BaCa<sub>2</sub>MgSi<sub>2</sub>O<sub>8</sub> [P-3] by r2SCAN meta-GGA -> hole Fröhlich mass 5.9 m_0, electron Fröhlich mass 0.43 m_0
SnGe<sub>2</sub>Se<sub>3</sub> [P3m1], temp. 300 K by r2SCAN+rVV10 -> median mean free path of heat-carrying phonons 5.2 nm, κ-weighted median phonon speed 1.7 km/s, median lifetime of heat-carrying phonons 2.9 ps
Cr2VMoO6 [R3] by r2SCAN+U -> Cr root mean square displacement (1D RMSD) at 298 K 0.056 angstrom, V root mean square displacement (1D RMSD) at 298 K 0.057 angstrom, Mo root mean square displacement (1D RMSD) at 298 K 0.054 angstrom, O root mean square displacement (1D RMSD) at 298 K 0.067 angstrom
Pt<sub>2</sub>IrO<sub>6</sub> [C2/m], temp. 300 K by r2SCAN+rVV10 -> third-order force as a percentage of the second-order force for classical thermal displacements 12, percentage of the inverse lifetime of heat-carrying phonons due to four-phonon collisions 6, percent of lattice heat conduction due to interband phonon tunneling 0.00